DFT-r2SCAN gives TaIrAu (space group Imm2) a color coordinate L* of 77, an a* value of 0.00, a CIE b* of -4 and a chroma C* of 5.
DFT-HSE06 gives YIr2GaSi (space group P4/nmm) a calculated energy gap of 0.0 eV.
DFT-r2SCAN predicts that Hf3InP (space group Cmcm) has an atomic volume of 21 A^3/atom.
r2SCAN+U gives Na5Co3F14 (space group P21/c) an elastic stiffness C46 of 1.0 GPa.
DFT-r2SCAN predicts that Cu2WO4 (space group P-1) has a band gap pressure coefficient of -19.4 meV/GPa, a calculated dE_g/d ln V of 0.87 eV, a calculated aV (lowest direct gap) of 0.79 eV and an inverse volume compressibility of 45.0 GPa.
DFT-r2SCAN gives V2Fe3Rh3 (space group Pmmm) a first-neighbor distance r(Fe–Rh) of 2.60 Å, a nearest-neighbour spacing d(Fe–Fe) of 2.62 Å and a first-neighbor distance r(V–Rh) of 2.62 Å.
DFT-r2SCAN predicts that Sr2CuRhO6 (space group I4/m) has a Sr 4d PDOS at EF (states/eV/Sr atom) of 0.031, a Cu 3d PDOS at EF (states/eV/Cu atom) of 0.33, a Rh 4d PDOS at EF (states/eV/Rh atom) of 0.72 and an O 2p PDOS at EF (states/eV/O atom) of 0.15.
DFT-HSE06 predicts that La5Sn3As (space group P63/mcm) has a calculated SOC-corrected band gap of 0.00 eV.